Computed values

Hf2CBi (11-20) (P63/mmc), thickness t = 8.5 Å by hybrid DFT (HSE06) (remark: doubtful) -> density of states within about 0.2 eV of the Fermi level 0.349 states/eV per atom